Simulation summary

RPBE predicts that a single Co adatom on Co(0001) with Bi in a quarter of its top layer (remark: the same calculation in r2SCAN+rVV10 missed its lab check on metal adatoms; the adatom is metastable, as it's lower once it enters or rearranges the surface; the added element's arrangement is assumed) has an atomic adsorption energy with respect to the isolated atom (negative means binding) of -2.954 eV.
RPBE predicts that a S adatom on Ru(0001) (remark: not checked against measurements) has an atomic adsorption energy with respect to the isolated atom (negative means binding) of -5.306 eV.
GGA-PBEsol gives a single Cu adatom on Cu(100) with 25% of the surface-layer atoms replaced by Mo (remark: the same calculation in r2SCAN+rVV10 missed its lab check on metal adatoms; the added element's arrangement is assumed) an atomic adsorption energy with respect to the isolated atom (negative means binding) of -3.631 eV.
r2SCAN+rVV10 gives a single Ru adatom on W(110) with 0.25 ML Au substituted into the top layer (remark: this method missed its lab check on metal adatoms; the adatom is metastable, as it's lower once it enters or rearranges the surface; the added element's arrangement is assumed) an atomic adsorption energy with respect to the isolated atom (negative means binding) of -6.551 eV.
r2SCAN+rVV10 predicts that a Co adatom on Rh(100) (remark: this method missed its lab check on metal adatoms; the program warned about an electronic state) has an atomic adsorption energy with respect to the isolated atom (negative means binding) of -4.488 eV.
r2SCAN+rVV10 predicts that a single Ru adatom on two layers of pseudomorphic Nb on Ta(110) (remark: this method missed its lab check on metal adatoms; the added element's arrangement is assumed) has an atomic adsorption energy with respect to the isolated atom (negative means binding) of -6.201 eV.
r2SCAN+rVV10 gives a single Co adatom on Mo(110) with 0.25 ML In substituted into the top layer (remark: this method missed its lab check on metal adatoms; the added element's arrangement is assumed) an atomic adsorption energy with respect to the isolated atom (negative means binding) of -4.051 eV.
rev-vdW-DF2 predicts that a single In adatom on bare TiN(100) (remark: the same calculation in r2SCAN+rVV10 missed its lab check on metal adatoms; the program warned about an electronic state) has an atomic adsorption energy with respect to the isolated atom (negative means binding) of -1.800 eV.
r2SCAN+rVV10 gives a single Mn adatom on Ir(111) (remark: this method missed its lab check on metal adatoms) an atomic adsorption energy with respect to the isolated atom (negative means binding) of -3.951 eV.